- aqueous-phase conversion of [AuCl2(H2O)2]⁺ to [AuCl2(OH)(H2O)] with release of H⁺: ωB97M-V/C-PCM//B3LYP-D4 with no outer waters and a literature proton hydration energy (remark: the same calculation in ωB97M-V/SMD missed its lab check) negative base-10 logarithm of the acid dissociation constant at 25 °C -12.5
- loss of H⁺ from [Pd(NH3)2(H2O)2]²⁺ to form [Pd(NH3)2(OH)(H2O)]⁺ in aqueous solution: ωB97M-V/SMD//B3LYP-D4 with 12 explicit outer waters (remark: this method missed its lab check; the method's mean absolute error on like measurements is 1.6 log units) negative base-10 logarithm of the acid dissociation constant at 25 °C 3.3, standard Gibbs free energy of reaction at 25 °C 18.6 kJ mol⁻¹
- formation of [Ge(HPO4)(OH)4]²⁻ and H⁺ from [Ge(HPO4)(OH)3]⁻ and H2O in water, ligand, in any protonation state: phosphate: LC-ωPBE-D3(BJ)/SMD//B3LYP-D4 with no outer waters and a literature proton hydration energy (remark: the same calculation in ωB97M-V/SMD missed its lab check; the method's mean absolute error on like measurements is 4.1 log units) negative base-10 logarithm of the acid dissociation constant at 25 °C 10.3
- solution equilibrium C3H7NO2 ⇄ C3H6NO2⁻ + H⁺ (solvent: water), ligand, in any protonation state: β-alaninate: r²SCAN-D4/SMD//B3LYP-D4 with 12 explicit outer waters (remark: the method's mean absolute error on like measurements is 2.0 log units) negative base-10 logarithm of the acid dissociation constant at 25 °C 8.3
- solution equilibrium C6H6O2 ⇄ C6H5O2⁻ + H⁺ (solvent: water), ligand, in any protonation state: catecholate: ωB97M-V/SMD//B3LYP-D4 with 12 explicit outer waters plus a DLPNO-CCSD(T) correction found without them (remark: the method's mean absolute error on like measurements is 1.0 log units) negative base-10 logarithm of the acid dissociation constant at 25 °C 9.8
- aqueous deprotonation step [GeCl4(OH)(H2O)]⁻ → [GeCl4(OH)2]²⁻ + H⁺: r²SCAN-D4/SMD//B3LYP-D4 with no outer waters and a literature proton hydration energy (remark: the same calculation in ωB97M-V/SMD missed its lab check; the method's mean absolute error on like measurements is 4.0 log units) negative base-10 logarithm of the acid dissociation constant at 25 °C 4.2
- loss of H⁺ and H2O from [CoCl(H2O)5]⁺ to give [CoCl(OH)(H2O)3] in water: r²SCAN-D4/SMD//B3LYP-D4 with 12 explicit outer waters (remark: the same calculation in ωB97M-V/SMD missed its lab check; the method's mean absolute error on like measurements is 2.6 log units) negative base-10 logarithm of the acid dissociation constant at 25 °C 7.3
- loss of H⁺ and H2O from [Cu(C3H4N2)(H2O)2]⁺ to give [Cu(C3H4N2)(OH)] in water, ligand, in any protonation state: imidazole: LC-ωPBE-D3(BJ)/SMD//B3LYP-D4 with no outer waters and a literature proton hydration energy (remark: the same calculation in ωB97M-V/SMD missed its lab check; the method's mean absolute error on like measurements is 4.1 log units) negative base-10 logarithm of the acid dissociation constant at 25 °C 7.6
- loss of H⁺ from the neutral complex [Ge(C2H3O2)(OH)3(H2O)] to give [Ge(C2H3O2)(OH)4]⁻ in water, ligand, in any protonation state: acetate: PBE0-D3(BJ)/SMD//B3LYP-D4 with 12 explicit outer waters (remark: the same calculation in ωB97M-V/SMD missed its lab check; the method's mean absolute error on like measurements is 2.2 log units) negative base-10 logarithm of the acid dissociation constant at 25 °C 3.4
- solution equilibrium C7H5NO4 ⇄ C7H4NO4⁻ + H⁺ (solvent: water), ligand, in any protonation state: dipicolinate: ωB97M-V/SMD//B3LYP-D4 with 12 explicit outer waters plus a DLPNO-CCSD(T) correction found without them (remark: the method's mean absolute error on like measurements is 1.0 log units) negative base-10 logarithm of the acid dissociation constant at 25 °C 1.3
- the aqueous equilibrium [VO2F(OH)]⁻ ⇌ [VO3F]²⁻ + H⁺: ωB97M-V/SMD//B3LYP-D4 with 12 explicit outer waters (remark: this method missed its lab check; the method's mean absolute error on like measurements is 1.6 log units) negative base-10 logarithm of the acid dissociation constant at 25 °C 6.9, standard Gibbs free energy of reaction at 25 °C 39.2 kJ mol⁻¹
- loss of H⁺ from the neutral complex [Co(C2O4)(H2O)4] to give [Co(C2O4)(OH)(H2O)3]⁻ in water, ligand, in any protonation state: oxalate: PBE0-D3(BJ)/SMD//B3LYP-D4 with no outer waters and a literature proton hydration energy (remark: the same calculation in ωB97M-V/SMD missed its lab check; the method's mean absolute error on like measurements is 4.1 log units) negative base-10 logarithm of the acid dissociation constant at 25 °C 13.2
- aqueous deprotonation step [Fe(OH)3(H2O)]⁻ → [Fe(OH)4]²⁻ + H⁺: ωB97M-V/SMD//B3LYP-D4 with no outer waters and a literature proton hydration energy (remark: this method missed its lab check; the method's mean absolute error on like measurements is 4.1 log units) negative base-10 logarithm of the acid dissociation constant at 25 °C 16.1, standard Gibbs free energy of reaction at 25 °C 91.8 kJ mol⁻¹
- aqueous equilibrium HCl ⇌ Cl⁻ + H⁺: ωB97M-V/SMD//B3LYP-D4 with 12 explicit outer waters plus a DLPNO-CCSD(T) correction found without them (remark: the method's mean absolute error on like measurements is 1.0 log units; a species often fell apart among outer waters) negative base-10 logarithm of the acid dissociation constant at 25 °C -5.8
- [FeF2(H2O)4](aq) ⇌ [FeF2(OH)(H2O)]⁻(aq) + 2 H2O + H⁺(aq): ωB97M-V/C-PCM//B3LYP-D4 with no outer waters and a literature proton hydration energy (remark: the same calculation in ωB97M-V/SMD missed its lab check) negative base-10 logarithm of the acid dissociation constant at 25 °C 14.2
- loss of H⁺ from [TiO(C2H4O2)(H2O)4]²⁺ to form [TiO(C2H3O2)(H2O)4]⁺ in aqueous solution, ligand, in any protonation state: acetate: ωB97M-V/SMD//B3LYP-D4 with no outer waters and a literature proton hydration energy (remark: this method missed its lab check; the method's mean absolute error on like measurements is 4.1 log units) negative base-10 logarithm of the acid dissociation constant at 25 °C -7.7, standard Gibbs free energy of reaction at 25 °C -43.7 kJ mol⁻¹